DFT results

Formula & Space group & Functional & Result \\
\hline
CdZn$_3$Se$_4$ (cadmium zinc selenide) & #115 & r2SCAN+rVV10 & mean Cd on-site force constant 99 N/m; mean Zn on-site force constant 99 N/m; mean Se on-site force constant 138 N/m \\
MgSe2O5 & Pbcn & r2SCAN & mean Mg on-site force constant 142 N/m; mean Se on-site force constant 525 N/m; mean O on-site force constant 234 N/m \\
rhombohedral perovskite lanthanum cobaltate & - & r2SCAN+U & mean La on-site force constant 181 N/m; mean Co on-site force constant 376 N/m; mean O on-site force constant 170 N/m \\
calcium disulfate & #2 & r2SCAN & mean Ca on-site force constant 138 N/m; mean S on-site force constant 1277 N/m; mean O on-site force constant 394 N/m \\
RbAgSe$_4$ (rubidium silver selenide) & #19 & r2SCAN+rVV10 & mean Rb on-site force constant 27 N/m; mean Ag on-site force constant 57 N/m; mean Se on-site force constant 105 N/m \\
CdPt$_3$O$_6$ (cadmium platinum oxide) & #65 & r2SCAN & mean Cd on-site force constant 144 N/m; mean Pt on-site force constant 567 N/m; mean O on-site force constant 274 N/m \\
C$_4$H$_9$NaO$_7$ & #2 & r2SCAN+rVV10 & mean Na on-site force constant 63 N/m; mean H on-site force constant 247 N/m; mean C on-site force constant 827 N/m; mean O on-site force constant 495 N/m \\
Na2TiSi4O11·2H2O & P4212 & r2SCAN & mean Na on-site force constant 56 N/m; mean Ti on-site force constant 521 N/m; mean H on-site force constant 267 N/m; mean Si on-site force constant 777 N/m; mean O on-site force constant 389 N/m \\
ε-tungsten hemicarbide & - & r2SCAN & mean W on-site force constant 265 N/m; mean C on-site force constant 311 N/m \\
Cr-Co-Pt compound CrCoPt$_2$ & #123 & r2SCAN & mean Cr on-site force constant 148 N/m; mean Co on-site force constant 128 N/m; mean Pt on-site force constant 194 N/m \\
NaOH·H$_2$O & #61 & r2SCAN+rVV10 & mean Na on-site force constant 61 N/m; mean O on-site force constant 403 N/m; mean H on-site force constant 233 N/m \\
tripotassium tetrathiovanadate & #62 & r2SCAN+rVV10 & mean K on-site force constant 32 N/m; mean V on-site force constant 409 N/m; mean S on-site force constant 122 N/m \\